DFT results

Ru3CoPt2Ni2 (space group Pmmm) | PBEsol | density 14.20 g/cm³ | mean distance to the nearest neighbour 2.588 Å | lattice constant a 3.721 Å | lattice constant b 3.757 Å | lattice constant c 7.274 Å | mean distance from the Ru site to its 12 nearest neighbours 2.626 Å
Ag<sub>3</sub>Ga<sub>2</sub>BiSe<sub>6</sub> (space group C2/m) | r2SCAN | density 7.270 g/cm³ | mean distance to the nearest neighbour 2.695 Å | lattice constant a 6.772 Å | lattice constant b 11.73 Å | lattice constant c 6.970 Å | β of the conventional cell 109.0 °